At the PET-OMat-S+D3(BJ) (machine-learned potential) level, TiSn3SSe7 (space group P3m1) shows a lowest optical phonon at the zone centre (negative if imaginary) of 16.34 cm⁻¹.